Calculated properties

| Crystal | Symmetry | Case | Functional | Remark | Result | measured |
|---|---|---|---|---|---|---|
| C49 hafnium disilicide (001) | - | thickness t = 7.3 Å | r²SCAN | - | E_vac − EF 4.35 eV | HfSi2 (Cmcm): work function = 4.51 eV (298 K) |
| K2TlIn | F-43m, cubic | - | GGA-PBE | - | DOS near EF (about ±0.2 eV) 0.258 states/eV per atom; average vF 5.494 10⁵ m/s | - |
| beta-trisilicon tetranitride | - | C-on-N substitution (C(N)) (site 1 of 2), 6.25% C doping | GGA-PBEsol | - | total spin magnetic moment of the cell 1 μ_B; maximum site-projected spin moment 0.349 μ_B | - |
| L10 NiFe (110) | P4/mmm, tetragonal | thickness t = 5.3 Å | GGA-PBE | doubtful | spin polarisation near the Fermi level -64.75 % | - |
| In3AlO6 | R3, rhombohedral | neutral O self-interstitial (O(i)), pure-element reservoirs, 40-atom supercell | DFT-LDA | doubtful: it includes the strain energy of another functional's geometry | defect formation enthalpy ΔHf 1.13 eV | - |
| HfTaAlC | P-3m1, trigonal | O-on-C substitution (O(C)) (next to 6 Ta), substitution level 1/8 | GGA-PBE | doubtful | substitutional energy -0.50 eV | - |
| NbMoS2Se2 | P3m1 | Cl substituting for Se (next to 3 Mo), 1 in 8 | rev-vdW-DF2 | doubtful: it includes the strain energy of another functional's geometry | substitutional energy 0.14 eV | - |
| In2PBr | Pmn21, orthorhombic | - | HSE06@PBE | - | calculated direct band gap 1.716 eV | - |
| ScInSi2O7 | C2 | - | GGA-PBEsol | - | bulk modulus 164 GPa | - |
| BiSbTe3 | R3m, rhombohedral | 2D form, number of layers: 2 | PBEsol+D3(BJ) | doubtful | E_vac − E_CBM 4.33 eV | - |
| L12 PtNi3 | Pm-3m | - | WC | - | total magnetic moment per atom 0.58 Bohr magnetons per atom | saturation moment per atom = 0.415 μB (Cu3Au type, 0 K, ordered state) |
| Ba4Zr2TiNbO12 | I4/mmm | - | SevenNet-0 (machine-learned potential) | - | isotropic shear modulus μ (Hill approximation) 82.33 GPa; Young's modulus (Voigt–Reuss–Hill average) 208.5 GPa; highest Gamma-point phonon wavenumber of the calculated cell 694.5 1/cm; mixing energy relative to Ba2ZrTiO6 and Ba2ZrNbO6 in the P4/mmm structure -13.57 meV per atom | - |